DFT results

Experimentally, CdO (Fm-3m) has a smallest direct gap of 2.29 eV (polycrystal, Burstein-shifted, degenerate n-type, 0.9-1.6e20 electrons per cm3, photocurrent quantum-yield spectra). With HSE06, we obtain for CdO (Fm3̄m) (+1% biaxial strain in the (001) plane) (remark: doubtful) a calculated lowest direct bandgap of 2.083 eV.
Calculations on C₃I₃As₃ (R3̄c) (at 3 GPa) with LDA yield a calculated lowest direct bandgap of 0.890 eV.